missing O atom near the interface of amorphous HfO2 with amorphous In2O3 (distance from interface 1 into the amorphous In2O3: 1.3 Å) was studied in HISS (remark: one site in one model; shallow levels aren't counted; a nearby site is lower; a lower state of another sort isn't counted; a lower structure may be missing), where its equilibrium charge state over the entire bandgap of amorphous In2O3 equals 2 e.